First-principles data

At the PBEsol level, the (110) face of cubic Rb3Bi (Fm-3m) (slab thickness = 9.5 Å) (remark: doubtful) shows a workfunction of 2.62 eV.
According to r²SCAN, a neutral P monovacancy (V(P)) in Ca2MgPAs (Cmc2_1) (periodic cell with 30 atoms) has a calculated largest energy gap near the Fermi level of 1.271 eV and a calculated HOMO-LUMO gap of 0.000 eV.
According to LDA, ScNb2B6 (P6/mmm) has a calculated E_g of 0.00 eV.
At the r²SCAN level, a neutral Sc vacancy in ScCuB (Cmcm) (30-atom cell) shows an average outward displacement of the defect's nearest neighbors of -0.037 Å and a maximum host-atom displacement Δr_max of 0.102 Å.
According to r²SCAN, a neutral As interstitial in SrSbAsO6 (P312) (27-atom cell) has a maximum host-atom displacement Δr_max of 1.534 Å.
According to r²SCAN, YSi (yttrium monosilicide) (Cmcm) has a Debye temperature from elastic constants of 454.7 K.
According to r²SCAN, a neutral Si vacancy (site 6 of 10) in Sn3GeSi10 (Cm) (42-atom cell) has an average outward displacement of the defect's nearest neighbors of -0.268 Å and a maximum host-atom displacement Δr_max of 0.463 Å.
At the PBEsol level, a neutral Ni monovacancy (V(Ni)) in Rh4Ni (I4/mmm) (Rh-rich case, periodic cell with 25 atoms) shows a formation enthalpy of 1.83 eV.
According to r²SCAN, BaMg2AgGa (I4mm) has a cell parameter a of 4.771 Å and a lattice parameter c of 11.54 Å.
At the PBEsol level, a Cu substitutional on Mg (Cu(Mg)) (5-fold site) in Mg3BN3 (magnesium boron nitride) (P4/mmm) (substitution level 1/24) (remark: doubtful) shows a total spin moment m_s of the cell of 0.333 μB and a largest atomic spin magnetic moment of 0.152 μB.
According to PBEsol, the (11-20) surface of Cd2SnS2Se (P3m1) (7.9 Å film) has an E_vac − E_VBM of 4.48 eV.
At the LDA level, MnAuCuAl (F-43m) shows a net magnetic moment μ of 0.89 μ_B/atom.
According to PBEsol, the (100) surface of paramontroseite VO2 (Pnma) (4.6 Å film) has a net magnetic moment μ of 0.33 μ_B/atom.
At the HISS level, the (010) face of Mg3RhGa2 (Immm) (slab thickness = 8.8 Å) (remark: doubtful: it includes the strain energy of another functional's geometry) shows a γ_surf of 1.01 J m-2.
At the HSE06 level, Ba2In2O5 (barium indate) (C2/m) shows a cell parameter a of 11.87 Å, a unit-cell parameter b of 4.312 Å, a lattice parameter c of 6.372 Å and a conventional-cell β of 108.3 degrees.
At the vdW-DF level, the (101) face of La5Cu4Zn (P4/mmm) (slab thickness = 7.1 Å) (remark: doubtful) shows a near-Fermi-level density of states (DOS, window half-width ≈ 0.2 eV) of 1.103 states/eV per atom.